First-principles data

GGA-PBEsol gives tetragonal SnSi5 (tin silicide) (space group #119) (+3.6% axial strain in the [110] direction) a calculated electronic band gap of 0.0 eV.
PET-OMAD-S (machine-learned potential) predicts that BeAg2GeTe3Se (space group P1) (+3% biaxial strain in the (001) plane, other dimensions held) has a wavenumber of the lowest-lying optical phonon at the Brillouin zone centre (negative if imaginary) of 34.93 1/cm.
optB88-vdW gives trigonal SrSbAs (space group #156) (at the lattice parameters of BaSbAs) (remark: doubtful) a ⟨v_F⟩ of 5.695 10⁵ m/s.
rVV10 gives monoclinic Hf3SnSe6Te2 (space group #10) a density of states N(E) averaged over approximately E_F ± 0.4 eV of 0.236 states/eV per atom, a shear modulus (VRH average) of 15.45 GPa, a Hill-averaged Young's modulus of 39.76 GPa and a Hill-averaged Poisson ratio of 0.286.
GGA-PBEsol predicts that monoclinic SrSiNb2O8 (space group #12) has a hole effective mass m_h* harmonically averaged over directions of 1.566 m₀, a shear modulus (VRH average) of 31.78 GPa, a Hill-averaged Young's modulus of 79.64 GPa, a Hill-averaged Poisson ratio of 0.253 and a speed of sound (longitudinal, polycrystalline) of 4.808 km/s.
r2SCAN meta-GGA gives tetragonal Ca5OSe4 (space group #119) (at the lattice parameters of Cd5OSe4) (remark: without LO-TO splitting) a maximum zone-center phonon frequency (no LO-TO splitting) of 528 1/cm.
r2SCAN meta-GGA predicts that trigonal Fe2Ga2Ge (iron gallium germanide) (space group #164) (remark: not the ground state) has a density of states N(E) averaged over approximately E_F ± 0.2 eV of 0.510 states/eV per atom, a degree of spin polarisation around E_F of -35.22 % and a highest spin magnetic moment among all atomic sites of 2.399 Bohr magnetons.
r2SCAN meta-GGA predicts that tetragonal Pb6MgSe7 (lead magnesium selenide) (space group #139) has an average electron effective mass of 0.26 m₀.